First-principles data

* B₈C₄Mo₅Sc₂Ti₂V₃ (space group Amm2): GGA-PBEsol density 6.44 g/cm³, energy above competing phases 16 meV/atom, states at Fermi level 0.46 per eV per atom
* Mg₃NP (space group Pm-3m): r²SCAN density 2.74 g/cm³, energy above competing phases 14 meV/atom, cohesive energy 3.54 eV/atom
* Ta2N3F (space group P21): r²SCAN density 10.57 g/cm³, energy above competing phases 48 meV/atom, cohesive energy 6.86 eV/atom
* WO3 (space group Fd-3m): r²SCAN density 5.73 g/cm³, energy above competing phases 50 meV/atom, cohesive energy 6.39 eV/atom [measured: WO3 (P21/c): density 7.16 g/cm³ (crystalline, approximate), cohesive energy 2439.8 kJ/mol (enthalpy of atomisation at 298.15 K)]